Relaxed structures from a DFT study of Si on Zr's site at the coherent twin boundary through the cations on (111) in ZrN (Fm-3m)

They can include metastable forms and reference structures, such as a clean host or a free molecule. Learned potentials proposed many of the starting structures, and made any amorphous part.

A guest at one site (N126SiZr125), relaxed in r2SCAN:
252
Lattice="9.7285 0 0 -4.8643 8.4252 0 0 0 37.2119" pbc="T T T"
Zr 1.62 0.937 1.266
Zr 4.862 0.938 1.272
Zr 8.108 0.939 1.27
Zr -0.002 3.743 1.27
Zr 3.244 3.746 1.269
Zr 6.484 3.746 1.266
Zr -1.624 6.554 1.272
Zr 1.622 6.553 1.258
Zr 4.864 6.552 1.269
N 0.002 1.872 2.586
N 3.24 1.872 2.591
N 6.487 1.877 2.58
N -1.624 4.678 2.58
N 1.62 4.678 2.581
N 4.865 4.681 2.582
N -3.244 7.493 2.591
N -0.007 7.494 2.576
N 3.244 7.492 2.581
Zr 0.005 0.006 3.913
Zr 3.238 0.003 3.923
Zr 1.619 2.802 3.913
Zr 4.871 2.809 3.909
Zr 8.104 2.811 3.905
Zr -3.24 5.611 3.909
Zr -0.005 5.628 3.89
Zr 3.244 5.617 3.9
Zr 1.609 8.424 3.89
N 8.116 0.942 5.247
N 0 3.734 5.247
N 1.608 6.561 5.202
N 1.62 0.937 5.262
N 4.86 0.943 5.263
N 3.249 3.738 5.255
N 6.485 3.745 5.259
N -1.629 6.554 5.263
N 4.873 6.552 5.255
Zr 1.621 4.716 6.53
Zr 0.024 7.476 6.55
Zr 3.212 7.472 6.53
Zr 0.038 1.851 6.622
Zr 3.221 1.894 6.581
Zr 6.499 1.872 6.553
Zr -1.614 4.67 6.553
Zr 4.866 4.68 6.579
Zr -3.272 7.498 6.581
N 4.872 2.807 7.849
N 1.59 2.93 7.765
N -3.238 5.612 7.849
N 0.019 5.609 7.843
N 3.256 5.609 7.849
N 1.639 8.413 7.843
N 4.744 8.392 7.765
N -1.585 2.788 7.85
N -1.511 8.362 7.856
Si 2.258 0.569 9.247
Zr 4.963 0.946 9.247
Zr 8.126 0.891 9.247
Zr 3.207 3.689 9.247
Zr 6.514 3.729 9.247
Zr 0.049 3.751 9.247
Zr -1.58 6.463 9.247
Zr 1.661 6.531 9.247
Zr 4.895 6.613 9.247
N -1.585 2.788 10.644
N 4.872 2.807 10.646
N -3.238 5.612 10.646
N 3.256 5.609 10.645
N -1.511 8.362 10.638
N 1.59 2.93 10.73
N 0.019 5.609 10.652
N 1.639 8.413 10.652
N 4.744 8.392 10.73
Zr 0.038 1.851 11.872
Zr 3.221 1.894 11.914
Zr 6.499 1.872 11.941
Zr -1.614 4.67 11.941
Zr 4.866 4.68 11.915
Zr -3.272 7.498 11.914
Zr 0.024 7.476 11.944
Zr 1.621 4.716 11.965
Zr 3.212 7.472 11.965
N 1.62 0.937 13.233
N 4.86 0.943 13.231
N 8.116 0.942 13.248
N 0 3.734 13.248
N 3.249 3.738 13.24
N 6.485 3.745 13.236
N -1.629 6.554 13.231
N 4.873 6.552 13.24
N 1.608 6.561 13.292
Zr 0.005 0.006 14.581
Zr 3.238 0.003 14.571
Zr 1.619 2.802 14.581
Zr 4.871 2.809 14.585
Zr 8.104 2.811 14.59
Zr -3.24 5.611 14.585
Zr -0.005 5.628 14.605
Zr 3.244 5.617 14.594
Zr 1.609 8.424 14.605
N 0.002 1.872 15.909
N 3.24 1.872 15.904
N 6.487 1.877 15.914
N -1.624 4.678 15.914
N 1.62 4.678 15.913
N 4.865 4.681 15.913
N -3.244 7.493 15.904
N -0.007 7.494 15.919
N 3.244 7.492 15.913
Zr 1.62 0.937 17.228
Zr 4.862 0.938 17.223
Zr 8.108 0.939 17.224
Zr -0.002 3.743 17.224
Zr 3.244 3.746 17.226
Zr 6.484 3.746 17.228
Zr -1.624 6.554 17.223
Zr 1.622 6.553 17.237
Zr 4.864 6.552 17.226
N 3.243 0 18.553
N 6.484 0.002 18.553
N 9.726 0.001 18.551
N -1.622 2.809 18.553
N 1.62 2.81 18.551
N 4.863 2.809 18.553
N -3.243 5.618 18.553
N -0.002 5.618 18.553
N 3.243 5.617 18.554
Zr -0.001 1.873 19.881
Zr 3.241 1.874 19.879
Zr 6.484 1.873 19.88
Zr -1.622 4.682 19.88
Zr 1.621 4.681 19.879
Zr 4.861 4.683 19.88
Zr -3.245 7.49 19.879
Zr -0.002 7.491 19.886
Zr 3.243 7.49 19.879
N 1.621 0.937 21.193
N 4.862 0.938 21.193
N 8.107 0.937 21.194
N -0.001 3.745 21.194
N 3.242 3.745 21.194
N 6.483 3.746 21.192
N -1.624 6.555 21.193
N 1.62 6.554 21.191
N 4.864 6.554 21.194
Zr -0.001 0 22.513
Zr 3.241 0.001 22.514
Zr 6.485 0.002 22.513
Zr 1.621 2.81 22.513
Zr 4.863 2.808 22.513
Zr 8.104 2.811 22.514
Zr -3.242 5.619 22.513
Zr -0.001 5.617 22.513
Zr 3.239 5.619 22.513
N -0.001 1.873 23.865
N 3.24 1.875 23.864
N 6.485 1.874 23.865
N -1.623 4.681 23.865
N 1.619 4.681 23.866
N 4.863 4.682 23.863
N -3.246 7.491 23.864
N 0 7.49 23.864
N 3.242 7.491 23.866
Zr 1.621 0.937 25.173
Zr 4.863 0.938 25.171
Zr 8.105 0.937 25.173
Zr -0.002 3.747 25.173
Zr 3.242 3.745 25.173
Zr 6.484 3.746 25.172
Zr -1.623 6.554 25.171
Zr 1.619 6.555 25.172
Zr 4.864 6.554 25.173
N -0.002 0.002 26.451
N 3.242 0.001 26.452
N 6.484 0.001 26.452
N -1.623 2.81 26.451
N 1.62 2.81 26.451
N 4.863 2.81 26.452
N -0.001 5.619 26.452
N 3.241 5.618 26.451
N 6.484 5.618 26.452
Zr -0.001 1.874 27.853
Zr 3.242 1.873 27.853
Zr 6.484 1.873 27.853
Zr -1.623 4.682 27.853
Zr 1.62 4.682 27.853
Zr 4.862 4.682 27.853
Zr -3.244 7.49 27.853
Zr -0.001 7.49 27.853
Zr 3.241 7.49 27.853
N -0.002 0.002 29.255
N 3.242 0.001 29.254
N 6.484 0.001 29.254
N -1.623 2.81 29.255
N 1.62 2.81 29.255
N 4.863 2.81 29.254
N -0.001 5.619 29.254
N 3.241 5.618 29.256
N 6.484 5.618 29.254
Zr 1.621 0.937 30.534
Zr 4.863 0.938 30.535
Zr 8.105 0.937 30.534
Zr -0.002 3.747 30.534
Zr 3.242 3.745 30.533
Zr 6.484 3.746 30.535
Zr -1.623 6.554 30.535
Zr 1.619 6.555 30.534
Zr 4.864 6.554 30.533
N -0.001 1.873 31.842
N 3.24 1.875 31.842
N 6.485 1.874 31.841
N -1.623 4.681 31.841
N 1.619 4.681 31.84
N 4.863 4.682 31.843
N -3.246 7.491 31.842
N 0 7.49 31.842
N 3.242 7.491 31.84
Zr -0.001 0 33.193
Zr 3.241 0.001 33.192
Zr 6.485 0.002 33.193
Zr 1.621 2.81 33.193
Zr 4.863 2.808 33.193
Zr 8.104 2.811 33.193
Zr -3.242 5.619 33.193
Zr -0.001 5.617 33.193
Zr 3.239 5.619 33.193
N 1.621 0.937 34.513
N 4.862 0.938 34.513
N 8.107 0.937 34.513
N -0.001 3.745 34.513
N 3.242 3.745 34.513
N 6.483 3.746 34.514
N -1.624 6.555 34.513
N 1.62 6.554 34.515
N 4.864 6.554 34.513
Zr -0.001 1.873 35.826
Zr 3.241 1.874 35.828
Zr 6.484 1.873 35.826
Zr -1.622 4.682 35.826
Zr 1.621 4.681 35.827
Zr 4.861 4.683 35.826
Zr -3.245 7.49 35.828
Zr -0.002 7.491 35.821
Zr 3.243 7.49 35.827
N 3.243 0 37.153
N 6.484 0.002 37.153
N 9.726 0.001 37.155
N -1.622 2.809 37.153
N 1.62 2.81 37.155
N 4.863 2.809 37.153
N -3.243 5.618 37.153
N -0.002 5.618 37.153
N 3.243 5.617 37.152

A guest at one site (N126SiZr125), relaxed in r2SCAN:
252
Lattice="9.7285 0 0 -4.8643 8.4252 0 0 0 37.2119" pbc="T T T"
Zr 1.624 0.941 1.283
Zr 4.847 0.947 1.31
Zr 8.095 0.943 1.278
Zr 3.241 3.742 1.283
Zr 6.471 3.747 1.291
Zr -0.009 3.751 1.277
Zr -1.63 6.566 1.291
Zr 1.61 6.562 1.278
Zr 4.858 6.557 1.265
N -0.001 1.882 2.605
N 3.229 1.881 2.609
N 6.485 1.882 2.587
N -1.615 4.678 2.59
N 1.613 4.678 2.605
N 4.848 4.69 2.607
N -3.258 7.5 2.607
N -0.008 7.487 2.587
N 3.223 7.502 2.572
Zr 3.233 0.022 3.936
Zr 1.641 2.798 3.939
Zr 4.841 2.808 3.936
Zr 8.086 2.808 3.925
Zr -3.231 5.611 3.91
Zr -0.009 5.637 3.925
Zr 3.23 5.658 3.894
Zr 1.642 8.415 3.894
Zr 4.822 8.417 3.894
N 1.582 0.906 5.216
N 3.25 3.795 5.216
N 8.141 0.932 5.251
N 0.008 3.741 5.254
N 6.481 3.753 5.267
N 1.643 6.527 5.251
N -1.631 6.554 5.267
N 4.864 6.554 5.253
N 4.542 1.123 5.502
Zr 6.508 1.862 6.542
Zr 4.855 4.68 6.544
Zr -3.246 7.499 6.544
Zr 0.021 7.476 6.542
Zr 0.029 1.858 6.558
Zr -1.61 4.675 6.583
Zr 1.649 4.664 6.558
Zr 3.232 7.496 6.566
Si 3.435 1.763 6.877
N 1.948 2.621 7.614
N 3.266 0.173 7.762
N 4.727 2.703 7.762
N -3.232 5.612 7.836
N 3.256 5.613 7.836
N -4.854 8.418 7.836
N -1.621 2.812 7.85
N -0.002 5.617 7.85
N 1.63 8.421 7.853
Zr 1.629 0.927 9.238
Zr 8.122 0.943 9.231
Zr 3.255 3.744 9.238
Zr 1.624 6.538 9.231
Zr 4.881 6.544 9.23
Zr 4.902 0.915 9.277
Zr 6.498 3.743 9.254
Zr -0.034 3.765 9.269
Zr -1.613 6.545 9.254
N -1.616 2.808 10.648
N 1.621 2.81 10.595
N 4.875 2.807 10.632
N -3.235 5.614 10.642
N 0.004 5.614 10.648
N 3.248 5.614 10.638
N -4.858 8.424 10.638
N -1.614 8.419 10.632
N 1.635 8.418 10.65
Zr 0.007 1.874 11.918
Zr 3.243 1.873 11.887
Zr 6.495 1.875 11.927
Zr -1.62 4.681 11.93
Zr 1.624 4.675 11.918
Zr 4.871 4.678 11.92
Zr -3.237 7.486 11.92
Zr 0.003 7.481 11.927
Zr 3.248 7.487 11.923
N 1.63 0.936 13.225
N 4.866 0.936 13.228
N 8.113 0.934 13.23
N 0.006 3.742 13.232
N 3.248 3.739 13.225
N 6.487 3.744 13.234
N -1.619 6.554 13.234
N 1.627 6.55 13.23
N 4.871 6.55 13.228
Zr -1.616 2.803 14.581
Zr 1.627 2.806 14.584
Zr 4.869 2.807 14.584
Zr -3.24 5.616 14.581
Zr 0.008 5.616 14.581
Zr 3.247 5.618 14.581
Zr -4.863 8.422 14.581
Zr -1.617 8.423 14.584
Zr 1.63 8.421 14.588
N 0.005 1.872 15.904
N 3.246 1.871 15.902
N 6.49 1.872 15.904
N -1.617 4.679 15.902
N 1.625 4.678 15.904
N 4.868 4.68 15.904
N -3.239 7.488 15.904
N 0.003 7.487 15.904
N 3.248 7.487 15.905
Zr 1.626 0.936 17.214
Zr 4.866 0.936 17.212
Zr 8.11 0.937 17.215
Zr 0.002 3.744 17.22
Zr 3.246 3.742 17.214
Zr 6.489 3.744 17.22
Zr -1.618 6.552 17.22
Zr 1.623 6.552 17.215
Zr 4.868 6.552 17.216
N 0.002 0 18.545
N 3.245 0.001 18.547
N 6.488 0 18.546
N -1.619 2.807 18.547
N 1.625 2.807 18.545
N 4.865 2.807 18.547
N -3.241 5.617 18.547
N 0.003 5.617 18.547
N 3.245 5.616 18.545
Zr 0.001 1.872 19.876
Zr 3.245 1.872 19.877
Zr 6.488 1.872 19.876
Zr -1.62 4.681 19.877
Zr 1.623 4.681 19.876
Zr 4.867 4.681 19.876
Zr -3.241 7.488 19.876
Zr 0.002 7.488 19.876
Zr 3.245 7.489 19.881
N 1.623 0.936 21.189
N 4.866 0.936 21.189
N 8.108 0.936 21.19
N 0.002 3.745 21.189
N 3.244 3.745 21.189
N 6.487 3.745 21.189
N -1.62 6.554 21.189
N 1.623 6.553 21.19
N 4.866 6.553 21.191
Zr 0.001 0.002 22.51
Zr 3.243 0 22.511
Zr 6.485 0.001 22.51
Zr -1.621 2.809 22.511
Zr 1.621 2.81 22.511
Zr 4.866 2.809 22.511
Zr -3.242 5.617 22.511
Zr 0.001 5.617 22.511
Zr 3.243 5.616 22.51
N 0 1.873 23.864
N 3.243 1.873 23.864
N 6.485 1.873 23.864
N -1.622 4.682 23.863
N 1.622 4.682 23.864
N 4.863 4.682 23.863
N -3.243 7.491 23.863
N 0 7.491 23.864
N 3.243 7.49 23.863
Zr 1.62 0.937 25.172
Zr 4.864 0.937 25.172
Zr 8.106 0.938 25.172
Zr -0.001 3.746 25.172
Zr 3.242 3.747 25.172
Zr 6.485 3.746 25.172
Zr -1.622 6.554 25.172
Zr 1.62 6.554 25.172
Zr 4.865 6.554 25.172
N -0.001 0.002 26.454
N 3.241 0.003 26.454
N 6.484 0.002 26.454
N -1.623 2.81 26.454
N 1.621 2.809 26.453
N 4.862 2.81 26.454
N -3.243 5.618 26.454
N -0.002 5.619 26.454
N 3.241 5.618 26.454
Zr -0.003 1.875 27.856
Zr 3.24 1.875 27.857
Zr 6.484 1.874 27.856
Zr -1.623 4.683 27.856
Zr 1.618 4.684 27.856
Zr 4.862 4.684 27.856
Zr -3.246 7.491 27.856
Zr -0.002 7.491 27.856
Zr 3.241 7.491 27.856
N 3.24 0.003 29.26
N 6.482 0.003 29.257
N 9.724 0.004 29.26
N 1.617 2.812 29.26
N 4.861 2.811 29.26
N 8.103 2.812 29.259
N -3.245 5.619 29.259
N -0.004 5.62 29.259
N 3.238 5.62 29.26
Zr 1.617 0.939 30.535
Zr 4.863 0.938 30.539
Zr 8.1 0.942 30.538
Zr -0.005 3.748 30.54
Zr 3.239 3.749 30.535
Zr 6.48 3.747 30.539
Zr -1.626 6.558 30.539
Zr 1.614 6.557 30.538
Zr 4.862 6.555 30.534
N -0.002 1.874 31.846
N 6.481 1.876 31.846
N -1.626 4.685 31.849
N 1.62 4.683 31.846
N 4.857 4.686 31.848
N -3.251 7.494 31.848
N -0.005 7.493 31.846
N 3.234 1.878 31.851
N 3.24 7.492 31.851
Zr -0.004 0.009 33.204
Zr 6.474 0.008 33.2
Zr 1.608 2.817 33.203
Zr 4.866 2.812 33.202
Zr 8.1 2.81 33.204
Zr -0.004 5.624 33.204
Zr 3.234 5.617 33.204
Zr 6.481 5.62 33.203
Zr -1.623 8.424 33.202
N 1.618 0.939 34.518
N 4.857 0.942 34.527
N 8.1 0.942 34.521
N -0.007 3.749 34.523
N 3.24 3.748 34.518
N 6.475 3.752 34.526
N -1.632 6.56 34.526
N 1.614 6.558 34.521
N 4.861 6.556 34.516
Zr -0.003 1.876 35.836
Zr 3.231 1.88 35.838
Zr 6.482 1.879 35.835
Zr -1.627 4.685 35.828
Zr 1.617 4.683 35.836
Zr 4.855 4.689 35.839
Zr -3.254 7.495 35.839
Zr -0.006 7.491 35.835
Zr 3.238 7.493 35.82
N 3.243 0.005 37.163
N 6.47 0.01 37.166
N 9.719 0.009 37.165
N 1.611 2.816 37.171
N 4.861 2.807 37.163
N 8.099 2.816 37.163
N -0.01 5.621 37.163
N 3.231 5.622 37.165
N 6.483 5.619 37.164

A guest at one site (N126SiZr125), relaxed in r2SCAN:
252
Lattice="9.7285 0 0 -4.8643 8.4252 0 0 0 37.2119" pbc="T T T"
Zr 1.589 0.927 1.297
Zr 4.85 0.933 1.295
Zr 8.116 0.951 1.277
Zr 3.246 3.736 1.285
Zr 6.467 3.744 1.289
Zr -0.003 3.767 1.265
Zr -1.605 6.54 1.252
Zr 1.61 6.548 1.275
Zr 4.872 6.553 1.271
N -0.011 1.866 2.594
N 3.221 1.865 2.595
N 6.491 1.86 2.584
N -1.608 4.667 2.572
N 1.594 4.663 2.578
N 4.85 4.685 2.594
N -0.011 7.477 2.581
N 3.401 7.568 2.749
N -3.549 7.655 2.853
Zr 3.235 0.004 3.918
Zr 1.609 2.792 3.902
Zr 4.87 2.799 3.903
Zr 8.106 2.805 3.89
Zr -0.015 5.619 3.912
Zr 3.202 5.557 3.901
Zr 6.495 5.587 3.896
Si 4.694 8.144 3.932
Zr 1.582 8.422 3.91
N 8.367 0.766 5.036
N 4.845 6.722 5.12
N -0.001 3.72 5.245
N 1.631 6.548 5.249
N 1.634 0.935 5.271
N 4.844 0.944 5.267
N 3.24 3.719 5.261
N 6.48 3.736 5.256
N -1.644 6.556 5.256
Zr 0.022 1.854 6.547
Zr -1.621 4.669 6.545
Zr 0.005 7.477 6.546
Zr 3.264 1.885 6.575
Zr 6.455 1.891 6.575
Zr 1.611 4.68 6.552
Zr 4.867 4.66 6.554
Zr -3.224 7.51 6.571
Zr 3.224 7.486 6.581
N 3.247 0 7.833
N 6.477 0.003 7.836
N -1.619 2.804 7.823
N 1.624 2.804 7.828
N 4.888 2.819 7.83
N -3.241 5.616 7.822
N -0.005 5.611 7.838
N 3.245 5.61 7.825
N -4.862 8.422 7.826
Zr 1.623 0.935 9.237
Zr 4.868 0.931 9.236
Zr 8.112 0.936 9.223
Zr 0.001 3.738 9.227
Zr 3.247 3.746 9.236
Zr 6.489 3.745 9.231
Zr -1.619 6.549 9.232
Zr 1.626 6.552 9.227
Zr 4.868 6.552 9.227
N -1.618 2.804 10.632
N 1.622 2.807 10.634
N 4.869 2.806 10.635
N -3.24 5.618 10.633
N 0.001 5.613 10.636
N 3.246 5.617 10.632
N -1.62 8.421 10.637
N 1.626 8.423 10.634
N 4.865 8.422 10.63
Zr 0.003 1.87 11.924
Zr 3.247 1.872 11.917
Zr 6.486 1.872 11.921
Zr -1.62 4.677 11.922
Zr 1.623 4.679 11.918
Zr 4.867 4.677 11.921
Zr -3.241 7.487 11.922
Zr 0.003 7.486 11.923
Zr 3.245 7.486 11.924
N 1.625 0.934 13.227
N 4.866 0.933 13.228
N 8.108 0.935 13.226
N 0.002 3.744 13.228
N 3.244 3.743 13.228
N 6.488 3.743 13.229
N -1.619 6.551 13.229
N 1.622 6.55 13.229
N 4.867 6.551 13.227
Zr 3.243 0 14.579
Zr 6.489 -0.001 14.579
Zr -1.621 2.806 14.579
Zr 1.623 2.807 14.579
Zr 4.867 2.807 14.579
Zr -3.242 5.615 14.579
Zr 0.002 5.615 14.58
Zr 3.244 5.617 14.579
Zr -4.864 8.424 14.578
N 0.001 1.871 15.903
N 3.244 1.872 15.903
N 6.486 1.871 15.904
N -1.621 4.68 15.901
N 1.623 4.679 15.903
N 4.865 4.679 15.903
N -3.242 7.488 15.903
N 0.001 7.488 15.901
N 3.243 7.487 15.904
Zr 1.622 0.935 17.217
Zr 4.864 0.934 17.216
Zr 8.108 0.935 17.216
Zr 0 3.743 17.216
Zr 3.242 3.743 17.216
Zr 6.487 3.744 17.216
Zr -1.621 6.552 17.217
Zr 1.622 6.552 17.217
Zr 4.865 6.552 17.217
N 0 0 18.546
N 6.486 -0.001 18.546
N -1.621 2.808 18.547
N 1.621 2.808 18.546
N 4.865 2.808 18.545
N -3.242 5.615 18.547
N 0 5.616 18.548
N 3.243 5.616 18.546
N -1.621 8.424 18.546
Zr 0.001 1.872 19.876
Zr 3.243 1.872 19.876
Zr 6.485 1.872 19.877
Zr -1.622 4.68 19.877
Zr 1.623 4.68 19.876
Zr 4.864 4.68 19.876
Zr -3.243 7.489 19.875
Zr 0 7.49 19.876
Zr 3.243 7.488 19.876
N 1.62 0.936 21.19
N 4.864 0.936 21.19
N 8.107 0.936 21.188
N -0.001 3.744 21.189
N 3.242 3.744 21.19
N 6.486 3.744 21.189
N -1.621 6.553 21.189
N 1.62 6.553 21.189
N 4.864 6.553 21.189
Zr 3.242 0 22.512
Zr 6.486 0 22.513
Zr 9.727 0 22.513
Zr 1.62 2.809 22.512
Zr 4.864 2.809 22.512
Zr 8.106 2.808 22.513
Zr -0.001 5.616 22.512
Zr 3.242 5.617 22.512
Zr 6.485 5.617 22.512
N -0.001 1.873 23.866
N 3.242 1.873 23.864
N 6.484 1.872 23.864
N -1.622 4.681 23.866
N 1.62 4.681 23.867
N 4.863 4.68 23.865
N -3.243 7.489 23.865
N -0.001 7.489 23.866
N 3.241 7.489 23.865
Zr 1.62 0.937 25.174
Zr 4.863 0.938 25.174
Zr 8.105 0.937 25.173
Zr -0.002 3.745 25.175
Zr 3.242 3.745 25.175
Zr 6.484 3.744 25.174
Zr -1.623 6.554 25.175
Zr 1.62 6.554 25.174
Zr 4.863 6.553 25.173
N 3.24 0 26.455
N 6.484 0 26.455
N 9.727 0.001 26.454
N -1.623 2.809 26.455
N 1.618 2.809 26.455
N 4.863 2.809 26.455
N -0.002 5.618 26.455
N 3.24 5.618 26.455
N 6.484 5.618 26.455
Zr -0.003 1.873 27.857
Zr 3.24 1.873 27.857
Zr 6.484 1.873 27.857
Zr -1.624 4.681 27.859
Zr 1.619 4.682 27.859
Zr 4.862 4.682 27.857
Zr -3.246 7.49 27.858
Zr -0.002 7.49 27.859
Zr 3.241 7.49 27.857
N 3.241 0.001 29.261
N 6.481 0.001 29.26
N 9.725 0.002 29.266
N 1.618 2.811 29.262
N 4.861 2.81 29.259
N 8.103 2.811 29.261
N -0.003 5.617 29.263
N 3.238 5.616 29.263
N 6.484 5.616 29.262
Zr 1.623 0.94 30.538
Zr 4.86 0.94 30.548
Zr 8.097 0.941 30.537
Zr -0.004 3.746 30.543
Zr 3.242 3.744 30.548
Zr 6.479 3.744 30.547
Zr 4.86 6.549 30.537
Zr -1.624 6.554 30.539
Zr 1.616 6.554 30.541
N -0.004 1.867 31.85
N -1.626 4.683 31.847
N 1.618 4.683 31.845
N -0.005 7.49 31.849
N 3.232 1.87 31.853
N 6.488 1.87 31.853
N 4.86 4.69 31.853
N -3.251 7.491 31.853
N 3.244 7.491 31.852
Zr 3.245 0.001 33.205
Zr 6.476 -0.001 33.204
Zr 9.723 0.005 33.214
Zr -1.624 2.815 33.203
Zr 1.617 2.818 33.203
Zr 4.86 2.811 33.196
Zr -0.003 5.617 33.202
Zr 3.231 5.611 33.204
Zr 6.487 5.612 33.204
N 1.62 0.935 34.519
N 4.858 0.944 34.527
N 8.1 0.936 34.52
N -0.005 3.739 34.528
N 3.244 3.742 34.534
N 6.474 3.744 34.531
N -1.634 6.562 34.528
N 1.625 6.564 34.528
N 4.861 6.555 34.517
Zr -0.003 1.866 35.839
Zr 6.488 1.865 35.842
Zr -1.629 4.684 35.828
Zr 1.616 4.689 35.826
Zr -0.004 7.491 35.84
Zr 3.223 1.862 35.851
Zr 4.858 4.701 35.856
Zr -3.253 7.494 35.859
Zr 3.246 7.492 35.851
N 3.248 0.002 37.167
N 6.474 0.002 37.173
N 9.718 0.005 37.172
N -1.625 2.818 37.169
N 1.611 2.817 37.173
N 4.859 2.801 37.152
N -3.233 5.6 37.157
N -0.004 5.632 37.178
N 3.227 5.609 37.171
